Relaxed structures from a DFT study of these cases:
- an N vacancy with added H near the interface of h-BN on monolayer WSe2
- an N vacancy near the interface of h-BN on monolayer WSe2

They can include metastable forms and reference structures, such as a clean host or a free molecule. Learned potentials proposed many of the starting structures, and made any amorphous part.

A periodic cell (B84HN83Se32W16, charge +1, net moment 1 μB), relaxed in r2SCAN+rVV10:
216
Lattice="13.1978 0 0 0 11.4296 0 0 0 16.7688" pbc="T T T"
Se 1.53 1.371 1.574
Se 4.83 1.368 1.57
Se 8.131 1.371 1.571
Se 11.43 1.371 1.575
Se 3.181 4.226 1.574
Se 6.483 4.224 1.571
Se 9.783 4.23 1.577
Se 13.082 4.229 1.581
Se 1.528 7.081 1.579
Se 4.829 7.083 1.572
Se 8.133 7.08 1.575
Se 11.431 7.083 1.585
Se 3.182 9.939 1.572
Se 6.483 9.939 1.569
Se 9.786 9.938 1.575
Se 13.079 9.94 1.577
W 3.183 0.415 3.237
W 6.481 0.415 3.234
W 9.781 0.417 3.237
W 13.081 0.417 3.24
W 1.535 3.274 3.242
W 4.833 3.272 3.237
W 8.133 3.275 3.238
W 11.431 3.275 3.243
W 3.183 6.13 3.24
W 6.48 6.129 3.235
W 9.782 6.132 3.248
W 13.08 6.131 3.249
W 1.535 8.988 3.241
W 4.833 8.989 3.236
W 8.132 8.987 3.237
W 11.433 8.988 3.246
Se 1.534 1.367 4.903
Se 4.831 1.367 4.9
Se 8.129 1.369 4.898
Se 11.428 1.367 4.902
Se 3.186 4.225 4.904
Se 6.481 4.225 4.902
Se 9.778 4.228 4.909
Se 13.082 4.223 4.909
Se 1.535 7.084 4.907
Se 4.832 7.085 4.901
Se 8.124 7.081 4.902
Se 11.428 7.084 4.923
Se 3.187 9.941 4.902
Se 6.481 9.941 4.899
Se 9.779 9.943 4.901
Se 13.084 9.943 4.905
B 10.01 6.586 7.98
N 9.123 7.71 8.197
B 9.113 0.129 8.322
N 3.928 0.414 8.35
N 10.521 0.433 8.295
B 0.152 0.972 8.348
B 4.401 1.776 8.349
B 10.986 1.804 8.301
N 5.822 2.05 8.348
N 12.396 2.064 8.335
B 8.635 2.573 8.33
N 10.033 2.913 8.291
B 6.297 3.409 8.349
N 7.73 3.685 8.342
B 10.426 4.295 8.347
B 7.708 7.479 8.295
B 11.948 8.355 8.336
N 0.151 8.576 8.332
N 6.766 8.562 8.33
B 9.582 9.093 8.261
N 10.998 9.398 8.268
B 7.229 9.928 8.323
B 0.63 9.952 8.327
N 2.04 10.211 8.348
N 8.649 10.188 8.311
B 4.871 10.75 8.345
B 11.466 10.777 8.286
N 6.288 11.019 8.343
N 12.878 11.037 8.32
B 2.513 0.147 8.361
B 6.755 0.951 8.352
N 1.564 1.237 8.382
N 8.172 1.219 8.359
B 2.032 2.597 8.367
N 3.452 2.865 8.357
B 12.849 3.42 8.359
N 1.073 3.689 8.362
B 3.934 4.221 8.364
N 5.357 4.492 8.372
N 11.87 4.529 8.389
B 1.576 5.034 8.361
B 8.244 5.016 8.405
N 2.988 5.309 8.369
B 5.848 5.839 8.387
B 12.435 5.827 8.414
N 0.62 6.126 8.367
N 7.297 6.101 8.382
B 3.473 6.665 8.38
N 4.896 6.929 8.398
B 1.108 7.49 8.356
N 2.518 7.755 8.366
B 5.35 8.296 8.366
B 2.989 9.121 8.354
N 4.404 9.385 8.354
N 11.421 6.926 8.555
H 11.2 6.945 9.569
N 2.562 0.146 11.624
N 9.161 0.146 11.605
B 3.977 0.418 11.625
B 10.574 0.418 11.616
N 0.205 0.962 11.622
N 6.804 0.962 11.611
B 1.62 1.234 11.63
B 8.217 1.234 11.614
N 4.448 1.779 11.622
N 11.046 1.778 11.617
B 12.461 2.049 11.631
B 5.861 2.051 11.623
N 2.091 2.595 11.631
N 8.69 2.595 11.614
B 3.506 2.867 11.633
B 10.103 2.864 11.629
N 6.334 3.412 11.622
N 12.932 3.411 11.64
B 1.15 3.683 11.646
B 7.747 3.682 11.627
N 3.977 4.228 11.631
N 10.576 4.227 11.639
B 5.391 4.5 11.631
N 1.621 5.044 11.648
N 8.22 5.044 11.626
B 3.036 5.317 11.643
B 9.631 5.311 11.634
N 5.863 5.861 11.625
B 7.276 6.133 11.626
N 3.506 6.677 11.635
N 10.109 6.677 11.618
B 4.92 6.95 11.631
N 7.749 7.494 11.613
B 2.566 7.766 11.643
B 9.158 7.769 11.621
N 5.391 8.31 11.62
B 6.804 8.583 11.617
N 3.034 9.127 11.629
N 9.633 9.126 11.613
B 4.449 9.399 11.626
B 11.045 9.402 11.638
N 0.677 9.943 11.632
N 7.276 9.943 11.607
B 2.093 10.216 11.632
B 8.688 10.216 11.611
N 4.919 10.759 11.618
N 11.518 10.758 11.618
B 6.332 11.032 11.615
B 12.933 11.032 11.629
B 11.99 4.495 11.662
N 12.462 5.86 11.675
B 0.683 6.133 11.67
B 11.523 6.949 11.704
N 1.149 7.493 11.652
N 11.99 8.309 11.658
B 0.211 8.584 11.657
B 2.564 0.142 14.887
B 9.163 0.143 14.881
N 3.978 0.414 14.897
N 10.577 0.414 14.897
B 0.209 0.959 14.889
B 6.807 0.959 14.879
N 1.622 1.231 14.867
N 8.221 1.231 14.858
B 4.45 1.775 14.899
B 11.049 1.775 14.902
N 5.865 2.048 14.891
N 12.464 2.048 14.899
B 2.094 2.59 14.896
B 8.692 2.591 14.887
N 3.508 2.863 14.902
N 10.106 2.863 14.899
B 6.335 3.408 14.898
B 12.935 3.408 14.909
N 1.151 3.68 14.913
N 7.75 3.68 14.9
B 3.978 4.224 14.901
B 10.577 4.224 14.902
N 5.392 4.497 14.892
N 11.991 4.497 14.902
B 1.623 5.04 14.915
B 8.22 5.041 14.902
N 3.036 5.314 14.902
N 9.635 5.314 14.894
B 5.863 5.857 14.886
B 12.463 5.857 14.898
N 0.679 6.129 14.912
N 7.278 6.129 14.896
B 3.508 6.674 14.891
B 10.106 6.674 14.889
N 4.921 6.945 14.865
N 11.521 6.946 14.869
B 1.151 7.49 14.913
B 7.749 7.49 14.898
N 2.565 7.763 14.904
N 9.164 7.763 14.892
B 5.393 8.306 14.889
B 11.992 8.306 14.898
N 0.208 8.578 14.908
N 6.807 8.578 14.894
B 3.036 9.123 14.904
B 9.635 9.123 14.899
N 4.451 9.395 14.902
N 11.05 9.395 14.904
B 0.679 9.94 14.904
B 7.278 9.939 14.892
N 2.092 10.211 14.896
N 8.691 10.211 14.886
B 4.921 10.756 14.9
B 11.521 10.756 14.905
N 6.335 11.029 14.887
N 12.934 11.029 14.897

A periodic cell (B84HN83Se32W16, charge +2), relaxed in HSE06+D3(BJ):
216
Lattice="13.1978 0 0 0 11.4296 0 0 0 16.7688" pbc="T T T"
Se 1.469 2.637 1.598
Se 4.772 2.642 1.605
Se 8.068 2.643 1.617
Se 11.358 2.64 1.609
Se 3.12 5.498 1.602
Se 6.419 5.493 1.615
Se 9.71 5.499 1.62
Se 13.006 5.491 1.604
Se 1.466 8.352 1.595
Se 4.776 8.35 1.604
Se 8.069 8.352 1.613
Se 11.361 8.351 1.608
Se 3.116 11.209 1.598
Se 6.418 11.218 1.608
Se 9.709 11.212 1.61
Se 13.009 11.216 1.6
W 3.119 1.684 3.247
W 13.017 1.688 3.249
W 1.468 4.543 3.247
W 3.118 7.404 3.246
W 13.018 7.4 3.248
W 1.465 10.259 3.244
W 4.766 10.258 3.25
W 6.417 1.69 3.26
W 9.713 1.685 3.264
W 4.766 4.545 3.258
W 8.064 4.543 3.273
W 11.362 4.543 3.261
W 6.419 7.399 3.261
W 9.717 7.402 3.267
W 8.063 10.259 3.259
W 11.364 10.26 3.253
Se 1.472 2.636 4.892
Se 4.761 2.638 4.902
Se 8.063 2.635 4.92
Se 11.37 2.635 4.904
Se 3.112 5.504 4.894
Se 6.41 5.497 4.916
Se 9.717 5.497 4.922
Se 13.018 5.496 4.895
Se 1.47 8.356 4.892
Se 4.763 8.354 4.898
Se 8.063 8.357 4.911
Se 11.376 8.355 4.9
Se 3.111 11.208 4.892
Se 6.409 11.214 4.902
Se 9.713 11.206 4.905
Se 13.018 11.215 4.894
N 12.027 4.158 8.237
B 12.525 5.515 8.221
N 11.562 6.592 8.23
B 1.182 7.145 8.245
N 2.589 7.408 8.246
N 3.999 0.054 8.275
N 10.59 0.078 8.325
B 0.224 0.602 8.271
B 6.822 0.593 8.316
N 1.634 0.874 8.256
B 4.463 1.411 8.257
B 11.064 1.433 8.312
N 5.882 1.682 8.28
N 12.471 1.702 8.273
B 2.112 2.228 8.257
N 3.522 2.5 8.261
B 12.977 3.042 8.255
N 1.173 3.325 8.274
B 10.69 3.827 8.297
B 3.985 3.858 8.282
B 1.651 4.682 8.267
N 3.055 4.953 8.282
H 9.884 5.002 8.305
N 0.713 5.78 8.252
B 3.523 6.314 8.253
B 10.198 6.401 8.281
N 4.94 6.585 8.276
B 5.408 7.946 8.311
B 12.029 7.98 8.255
N 0.232 8.23 8.258
B 3.059 8.77 8.263
B 9.655 8.764 8.316
N 4.473 9.036 8.301
N 11.062 9.04 8.302
B 0.703 9.594 8.271
B 7.298 9.57 8.319
N 8.714 9.846 8.314
N 2.113 9.857 8.262
B 4.942 10.395 8.298
B 11.536 10.412 8.307
N 6.361 10.66 8.319
N 12.946 10.675 8.303
B 2.584 11.215 8.258
B 9.179 11.221 8.314
N 8.238 0.889 8.354
N 10.096 2.564 8.379
B 6.323 3.034 8.404
N 5.399 4.131 8.354
B 5.853 5.493 8.397
N 9.179 7.351 8.372
N 6.833 8.199 8.358
B 8.676 2.249 8.497
B 7.745 7.104 8.496
N 7.725 3.311 8.729
N 7.26 5.76 8.72
B 7.841 4.604 9.332
N 8.187 4.674 10.911
B 9.66 4.959 11.277
B 7.718 3.268 11.37
N 10.558 3.868 11.413
B 7.229 5.807 11.367
N 10.089 6.305 11.412
N 8.677 2.233 11.515
B 10.096 2.496 11.507
N 6.328 3.049 11.544
B 11.987 4.138 11.539
N 5.857 5.496 11.539
B 11.515 6.586 11.54
N 7.736 7.123 11.512
B 9.151 7.407 11.508
B 10.562 0.051 11.629
N 0.192 0.6 11.63
N 6.793 0.597 11.645
B 1.608 0.871 11.646
B 8.202 0.86 11.625
N 11.031 1.418 11.585
B 5.846 1.678 11.635
B 12.452 1.687 11.609
N 2.08 2.233 11.639
B 3.493 2.502 11.647
N 12.918 3.05 11.592
B 1.14 3.321 11.627
N 3.97 3.865 11.627
B 5.372 4.134 11.572
N 1.61 4.681 11.623
B 3.023 4.955 11.639
N 12.449 5.497 11.551
B 0.672 5.771 11.611
N 3.497 6.314 11.643
B 4.902 6.592 11.627
N 1.137 7.13 11.625
B 2.552 7.404 11.648
N 5.38 7.945 11.638
N 11.975 7.942 11.594
B 0.196 8.219 11.628
B 6.786 8.223 11.624
N 9.618 8.755 11.592
B 11.036 9.034 11.614
N 0.663 9.579 11.636
B 8.675 9.848 11.643
N 11.503 10.394 11.629
B 12.921 10.667 11.638
N 9.148 11.21 11.642
B 3.963 0.053 11.664
N 4.438 1.416 11.655
N 3.022 8.763 11.651
B 4.432 9.037 11.66
N 7.264 9.575 11.653
B 2.078 9.852 11.652
N 4.907 10.395 11.663
B 6.317 10.664 11.667
N 2.55 11.213 11.65
N 10.565 0.054 14.939
B 11.036 1.414 14.948
B 8.678 2.231 14.935
N 10.092 2.503 14.925
B 6.321 3.047 14.945
N 1.136 3.32 14.94
N 7.735 3.32 14.905
B 10.564 3.863 14.921
N 5.379 4.136 14.946
N 11.977 4.136 14.934
B 1.608 4.68 14.941
B 8.207 4.68 14.908
N 3.022 4.951 14.935
N 9.621 4.952 14.883
B 5.85 5.497 14.946
B 12.45 5.497 14.944
N 0.666 5.769 14.939
N 7.265 5.769 14.909
B 10.093 6.313 14.924
N 11.506 6.585 14.936
B 7.736 7.13 14.938
N 9.15 7.401 14.93
B 11.978 7.946 14.949
N 6.793 8.217 14.948
B 9.622 8.763 14.948
N 11.035 9.035 14.932
B 11.508 10.395 14.941
N 6.322 10.666 14.941
N 12.921 10.666 14.941
N 3.966 0.054 14.961
B 0.195 0.597 14.965
B 6.793 0.597 14.958
N 1.608 0.87 14.977
N 8.207 0.871 14.951
B 4.436 1.414 14.969
N 5.851 1.687 14.958
N 12.45 1.686 14.955
B 2.078 2.231 14.968
N 3.493 2.503 14.965
B 12.921 3.047 14.951
B 3.963 3.863 14.955
B 3.493 6.312 14.962
N 4.907 6.585 14.958
B 1.137 7.129 14.964
N 2.551 7.401 14.972
B 5.378 7.946 14.961
N 0.193 8.217 14.96
B 3.022 8.762 14.976
N 4.436 9.035 14.954
B 0.665 9.578 14.967
B 7.264 9.579 14.956
N 2.079 9.851 14.98
N 8.679 9.851 14.956
B 4.907 10.395 14.955
B 2.551 11.211 14.981
B 9.151 11.212 14.958

A periodic cell (B84HN83Se32W16, charge +1, net moment 1 μB), relaxed in HSE06+D3(BJ):
216
Lattice="13.1978 0 0 0 11.4296 0 0 0 16.7688" pbc="T T T"
Se 0.803 1.67 1.593
Se 4.103 1.67 1.594
Se 7.399 1.669 1.593
Se 10.702 1.672 1.594
Se 2.45 4.524 1.593
Se 5.751 4.527 1.595
Se 9.048 4.523 1.593
Se 12.352 4.527 1.593
Se 0.806 7.386 1.59
Se 4.101 7.384 1.592
Se 7.401 7.386 1.592
Se 10.7 7.385 1.589
Se 2.454 10.244 1.594
Se 5.748 10.24 1.593
Se 9.048 10.247 1.591
Se 12.351 10.244 1.588
W 2.453 0.719 3.243
W 5.751 0.716 3.243
W 9.051 0.72 3.242
W 12.352 0.717 3.241
W 0.803 3.573 3.242
W 4.101 3.574 3.243
W 7.398 3.572 3.242
W 10.703 3.575 3.242
W 2.453 6.431 3.241
W 5.752 6.433 3.241
W 9.049 6.431 3.239
W 12.355 6.434 3.238
W 0.803 9.291 3.239
W 4.102 9.288 3.242
W 7.402 9.29 3.241
W 10.701 9.296 3.234
Se 0.802 1.669 4.891
Se 4.102 1.67 4.891
Se 7.4 1.668 4.891
Se 10.702 1.671 4.89
Se 2.45 4.526 4.89
Se 5.75 4.529 4.889
Se 9.047 4.523 4.887
Se 12.354 4.531 4.888
Se 0.804 7.387 4.887
Se 4.101 7.384 4.89
Se 7.401 7.385 4.887
Se 10.702 7.391 4.871
Se 2.452 10.242 4.888
Se 5.749 10.239 4.89
Se 9.053 10.244 4.886
Se 12.349 10.24 4.886
H 9.998 5.678 7.288
B 10.346 6.706 7.852
N 11.724 6.888 8.143
N 9.367 7.697 8.133
B 7.964 7.415 8.236
B 12.2 8.248 8.247
B 9.355 0.048 8.33
B 2.754 0.058 8.314
N 4.167 0.325 8.298
N 10.767 0.329 8.311
B 0.401 0.881 8.309
B 6.985 0.859 8.314
N 8.404 1.13 8.329
N 1.81 1.152 8.307
B 4.626 1.685 8.299
B 11.245 1.673 8.32
N 6.045 1.952 8.309
N 12.643 1.974 8.315
B 2.273 2.512 8.3
N 3.689 2.782 8.304
B 6.498 3.304 8.335
B 13.111 3.33 8.324
N 1.321 3.605 8.299
B 4.162 4.139 8.323
N 5.587 4.407 8.348
B 1.807 4.962 8.301
N 3.224 5.229 8.312
B 6.063 5.762 8.328
B 12.648 5.799 8.255
N 0.86 6.049 8.286
N 7.521 6.03 8.325
B 3.704 6.585 8.302
N 5.13 6.85 8.304
B 1.346 7.411 8.288
N 2.761 7.674 8.297
B 5.591 8.215 8.298
N 0.408 8.505 8.302
N 7.01 8.483 8.287
B 3.23 9.036 8.311
B 9.836 9.058 8.258
N 4.646 9.301 8.298
N 11.248 9.323 8.257
B 7.472 9.85 8.309
B 0.879 9.865 8.321
N 2.289 10.128 8.336
N 8.885 10.126 8.336
B 5.109 10.664 8.298
B 11.721 10.679 8.294
N 6.525 10.933 8.308
N 13.13 10.954 8.311
B 8.865 2.467 8.352
N 10.274 2.767 8.357
N 7.937 3.565 8.355
B 10.79 4.052 8.42
N 12.132 4.441 8.359
B 8.33 4.893 8.399
N 2.749 0.063 11.64
N 9.348 0.062 11.632
B 4.163 0.335 11.644
B 10.762 0.333 11.637
N 0.392 0.879 11.636
N 6.991 0.879 11.638
B 8.405 1.149 11.641
B 1.807 1.151 11.643
N 4.635 1.695 11.642
N 11.233 1.695 11.631
B 6.048 1.967 11.645
B 12.649 1.967 11.638
N 2.278 2.512 11.639
N 8.877 2.511 11.629
B 3.692 2.784 11.644
B 10.291 2.782 11.632
N 6.52 3.328 11.635
N 13.119 3.328 11.628
B 1.337 3.601 11.638
B 7.933 3.599 11.633
N 4.164 4.145 11.638
N 10.762 4.144 11.604
B 5.577 4.417 11.64
B 12.179 4.417 11.623
N 1.807 4.961 11.631
N 8.405 4.961 11.605
B 3.221 5.234 11.639
B 9.82 5.235 11.61
N 6.049 5.778 11.628
N 12.648 5.778 11.612
B 0.865 6.05 11.628
B 7.461 6.051 11.623
N 3.692 6.594 11.634
N 10.291 6.593 11.599
B 5.105 6.867 11.636
B 11.705 6.867 11.612
N 1.335 7.41 11.627
N 7.934 7.41 11.612
B 2.749 7.683 11.637
B 9.348 7.683 11.612
N 5.577 8.227 11.63
N 12.176 8.226 11.612
B 0.393 8.499 11.628
B 6.99 8.499 11.629
N 3.221 9.043 11.636
N 9.819 9.042 11.613
B 4.634 9.316 11.639
B 11.234 9.315 11.622
N 0.864 9.86 11.632
N 7.463 9.859 11.628
B 2.278 10.132 11.64
B 8.876 10.131 11.63
N 5.106 10.676 11.638
N 11.705 10.675 11.628
B 6.519 10.947 11.64
B 13.119 10.948 11.636
N 5.576 4.416 14.939
N 12.175 4.416 14.934
N 2.277 10.131 14.94
N 8.876 10.131 14.935
B 2.748 0.061 14.962
B 9.348 0.061 14.957
N 4.162 0.333 14.975
N 10.761 0.333 14.969
B 0.392 0.879 14.97
B 6.991 0.879 14.971
N 1.807 1.15 14.97
N 8.406 1.15 14.967
B 4.633 1.695 14.977
B 11.232 1.695 14.972
N 6.047 1.967 14.974
N 12.646 1.967 14.971
B 2.277 2.511 14.977
B 8.876 2.511 14.972
N 3.691 2.784 14.972
N 10.29 2.784 14.964
B 6.518 3.328 14.963
B 13.117 3.328 14.962
N 1.334 3.599 14.977
N 7.933 3.6 14.973
B 4.162 4.144 14.958
B 10.762 4.144 14.951
B 1.806 4.96 14.973
B 8.405 4.96 14.969
N 3.22 5.233 14.964
N 9.819 5.233 14.955
B 6.048 5.776 14.958
B 12.647 5.776 14.954
N 0.863 6.048 14.969
N 7.462 6.048 14.966
B 3.691 6.594 14.97
B 10.29 6.594 14.963
N 5.106 6.865 14.967
N 11.705 6.865 14.96
B 1.334 7.41 14.972
B 7.933 7.41 14.969
N 2.748 7.682 14.973
N 9.347 7.682 14.965
B 5.577 8.226 14.974
B 12.176 8.226 14.969
N 0.391 8.499 14.966
N 6.99 8.499 14.966
B 3.219 9.043 14.964
B 9.818 9.043 14.958
N 4.633 9.314 14.978
N 11.232 9.314 14.971
B 0.863 9.859 14.955
B 7.462 9.859 14.955
B 5.106 10.675 14.976
B 11.705 10.675 14.97
N 6.52 10.948 14.964
N 13.119 10.948 14.962

A periodic cell (B84HN83Se32W16), relaxed in HSE06+D3(BJ):
216
Lattice="13.1978 0 0 0 11.4296 0 0 0 16.7688" pbc="T T T"
Se 0.412 0.799 1.583
Se 3.707 0.802 1.594
Se 7.004 0.806 1.592
Se 10.302 0.801 1.587
Se 2.071 3.665 1.586
Se 5.356 3.662 1.592
Se 8.659 3.663 1.589
Se 11.957 3.66 1.583
Se 0.406 6.518 1.592
Se 3.708 6.522 1.597
Se 7.002 6.519 1.596
Se 10.304 6.522 1.588
Se 2.061 9.371 1.593
Se 5.361 9.375 1.597
Se 8.65 9.377 1.588
Se 11.965 9.377 1.586
W 0.42 2.704 3.224
W 3.711 2.708 3.241
W 7.008 2.71 3.238
W 10.307 2.705 3.232
W 2.058 5.567 3.241
W 5.356 5.565 3.245
W 8.657 5.568 3.24
W 11.953 5.566 3.237
W 0.41 8.422 3.24
W 3.71 8.424 3.246
W 7.009 8.423 3.244
W 10.308 8.433 3.23
W 2.057 11.278 3.239
W 5.358 11.282 3.243
W 8.655 11.28 3.238
W 11.958 11.283 3.233
Se 0.408 0.807 4.882
Se 3.704 0.803 4.889
Se 7.008 0.808 4.889
Se 10.306 0.804 4.884
Se 11.969 3.645 4.862
Se 2.059 3.658 4.886
Se 5.358 3.657 4.892
Se 8.659 3.657 4.883
Se 0.402 6.517 4.888
Se 3.705 6.519 4.893
Se 7.006 6.517 4.893
Se 10.304 6.539 4.876
Se 2.055 9.375 4.892
Se 5.362 9.377 4.893
Se 8.66 9.377 4.889
Se 11.958 9.379 4.884
H 10.451 4.879 6.834
B 10.994 4.26 7.691
N 10.45 2.995 8.092
N 12.319 4.617 8.115
B 9.04 2.802 8.237
B 2.874 0.305 8.316
B 9.469 0.326 8.318
N 4.294 0.605 8.329
N 10.888 0.56 8.343
B 0.523 1.097 8.297
B 7.13 1.167 8.313
N 1.936 1.389 8.307
N 8.543 1.438 8.298
B 11.374 1.91 8.253
B 4.787 1.972 8.316
N 12.787 2.182 8.26
N 6.213 2.274 8.312
B 2.414 2.752 8.323
N 3.83 3.043 8.311
B 0.062 3.543 8.263
B 6.715 3.647 8.335
N 1.468 3.833 8.345
N 8.167 3.965 8.35
B 4.298 4.405 8.319
N 5.722 4.693 8.333
B 1.917 5.2 8.33
N 3.338 5.482 8.32
B 12.724 5.98 8.257
B 6.17 6.054 8.337
N 0.95 6.274 8.329
B 3.799 6.847 8.309
N 11.698 7.012 8.347
N 5.214 7.133 8.308
B 1.424 7.634 8.322
N 2.844 7.925 8.311
B 12.223 8.399 8.342
B 5.672 8.499 8.314
N 0.457 8.7 8.314
N 7.081 8.789 8.314
B 3.321 9.289 8.317
N 4.734 9.583 8.326
B 0.957 10.069 8.314
B 7.57 10.143 8.317
N 2.378 10.37 8.314
N 8.986 10.396 8.326
B 5.224 10.945 8.327
B 11.818 10.891 8.347
N 0.033 11.166 8.32
N 6.639 11.234 8.32
B 8.644 5.378 8.422
N 7.583 6.345 8.383
B 10.229 6.747 8.413
B 8.01 7.712 8.358
N 9.424 7.936 8.371
B 9.916 9.292 8.351
N 11.329 9.529 8.361
N 2.861 0.315 11.64
N 9.46 0.316 11.639
B 4.275 0.588 11.643
B 10.874 0.588 11.632
N 0.505 1.132 11.63
N 7.104 1.132 11.642
B 1.919 1.404 11.635
B 8.518 1.405 11.636
N 4.747 1.948 11.643
N 11.346 1.948 11.62
B 6.161 2.221 11.642
B 12.759 2.22 11.622
N 2.39 2.764 11.635
N 8.989 2.765 11.63
B 3.804 3.037 11.641
B 10.403 3.038 11.621
N 0.033 3.581 11.62
N 6.632 3.581 11.643
B 1.447 3.853 11.63
B 8.047 3.853 11.638
N 4.276 4.397 11.644
N 10.874 4.398 11.62
B 5.689 4.67 11.647
B 12.287 4.669 11.621
N 1.919 5.214 11.636
N 8.517 5.214 11.644
B 3.332 5.486 11.643
B 9.932 5.486 11.634
N 12.759 6.03 11.631
B 0.975 6.302 11.636
N 3.804 6.847 11.647
N 10.403 6.847 11.645
B 11.817 7.118 11.639
N 1.447 7.663 11.641
B 2.861 7.935 11.645
N 12.288 8.479 11.644
B 0.504 8.751 11.642
N 3.333 9.296 11.645
B 4.747 9.568 11.647
B 11.346 9.568 11.646
N 0.976 10.112 11.641
N 7.575 10.112 11.649
B 2.39 10.384 11.642
B 8.989 10.385 11.647
N 5.218 10.929 11.645
N 11.817 10.928 11.639
B 0.033 11.201 11.637
B 6.632 11.201 11.646
N 6.161 6.03 11.651
B 7.575 6.303 11.652
B 5.218 7.119 11.65
N 8.046 7.663 11.654
B 9.46 7.935 11.652
N 5.689 8.479 11.65
B 7.103 8.752 11.653
N 9.931 9.296 11.65
N 10.878 0.581 14.947
N 1.449 3.847 14.949
B 2.865 0.309 14.966
B 9.463 0.309 14.964
N 4.279 0.581 14.953
B 0.507 1.125 14.973
B 7.106 1.125 14.979
N 1.921 1.398 14.977
N 8.52 1.398 14.978
B 4.749 1.941 14.973
B 11.348 1.941 14.967
N 6.163 2.214 14.979
N 12.762 2.214 14.972
B 2.392 2.758 14.971
B 8.991 2.758 14.97
N 3.806 3.03 14.983
N 10.405 3.03 14.977
B 0.035 3.575 14.96
B 6.634 3.575 14.967
N 8.048 3.847 14.951
B 4.278 4.391 14.977
B 10.877 4.391 14.97
N 5.692 4.664 14.97
N 12.291 4.664 14.962
B 1.921 5.207 14.954
B 8.52 5.207 14.954
N 3.335 5.478 14.97
N 9.934 5.478 14.966
B 6.164 6.024 14.97
B 12.763 6.024 14.963
N 0.979 6.296 14.95
N 7.578 6.296 14.955
B 3.806 6.84 14.981
B 10.405 6.839 14.977
N 5.221 7.112 14.984
N 11.82 7.112 14.978
B 1.45 7.656 14.973
B 8.049 7.656 14.976
N 2.864 7.929 14.981
N 9.463 7.929 14.98
B 5.691 8.473 14.978
B 12.29 8.473 14.972
N 0.507 8.745 14.983
N 7.106 8.745 14.987
B 3.335 9.29 14.969
B 9.934 9.29 14.966
N 4.748 9.562 14.956
N 11.347 9.562 14.951
B 0.979 10.106 14.974
B 7.577 10.106 14.978
N 2.393 10.379 14.969
N 8.992 10.379 14.968
B 5.22 10.922 14.957
B 11.819 10.922 14.951
N 0.035 11.193 14.964
N 6.634 11.193 14.971
